[ωB97X-D3(BJ)] protonolysis reaction ReF6 + (CH3)3CNH2 → Re((CH3)3CNH)F5 + HF in the gas phase: Re-F distance (reacting bond in the first reactant) = 1.82 Å, Re-F Mayer bond order (reacting bond in the first reactant) = 1.07, Hirshfeld charge on the Re in the first reactant = 0.92 e, H-N distance (reacting bond in the second reactant) = 1.02 Å, H-N Mayer bond order (reacting bond in the second reactant) = 0.99